Within harmonic transition-state theory on rev-vdW-DF2, the reaction MoCp2Cl2* → Mo(cyclo[CCHCHCHCH])CpCl2* + H* on Mo(110) precovered with 14.3 Al per nm² (supercell area of 1.75 nm²) (remark: this method missed its lab check on clean surfaces' barriers; may be too fast, as any rise to the separated fragments isn't counted) is found to have a log10 of the forward rate constant in s⁻¹ (200 °C) of 7.8, a log10 of the forward rate constant in s⁻¹ (300 °C) of 8.5, a log10 of the forward rate constant in s⁻¹ (400 °C) of 9.0 and a log10 of the reaction probability per collision from the gas (300 °C) of 0.0.
the reaction Ir(C2H4)2(Cp)* + O* → Ir(C2H4)2* + cyclo[CH(O)CHCHCHCH]* on Ir(111) precovered with 5.0 O per nm² (1.61 nm² cell) was studied in harmonic transition-state theory on rev-vdW-DF2 (remark: this method missed its lab check on clean surfaces' barriers; the path may rise further; only an estimate, as no saddle converged; may be too fast, as any rise to the separated fragments isn't counted), where its log10 of the forward rate constant in s⁻¹ (200 °C, per site at unit coverages) equals -1.8, its log10 of the forward rate constant in s⁻¹ (300 °C, per site at unit coverages) equals 0.9 and its log10 of the forward rate constant in s⁻¹ (400 °C, per site at unit coverages) equals 2.8.
Within harmonic transition-state theory on rev-vdW-DF2, (CH3)2NNH2* → N(CH3)2* + NH2* on Ru(0001) precovered with 9.8 O atoms/nm² (supercell area of 1.02 nm²) (remark: this method missed its lab check on clean surfaces' barriers; may be too fast, as any rise to the separated fragments isn't counted) is found to have a log10 of the forward rate constant in s⁻¹ (200 °C) of 7.3, a log10 of the forward rate constant in s⁻¹ (300 °C) of 8.4 and a log10 of the forward rate constant in s⁻¹ (400 °C) of 9.2.
the dissociation of adsorbed Rh(CH2CHCH2)(CO)2 into adsorbed Rh(CH2CHCH)(CO)2 and H on NH-precovered Rh(111) (6.0 NH per nm²) (supercell area of 1.01 nm²) was studied in harmonic transition-state theory on r2SCAN+rVV10//rev-vdW-DF2 (remark: the same calculation in rev-vdW-DF2 missed its lab check on clean surfaces' barriers; the layer rearranges into a higher form than its reference, and a lower one may exist; the slab's lower magnetic state isn't used; may be too fast, as any rise to the separated fragments isn't counted), where its log10 of the forward rate constant in s⁻¹ (200 °C) equals 4.3, its log10 of the forward rate constant in s⁻¹ (300 °C) equals 5.8, its log10 of the forward rate constant in s⁻¹ (400 °C) equals 6.8 and its log10 of the reaction probability per collision from the gas (300 °C, if the layer doesn't block it) equals 0.0.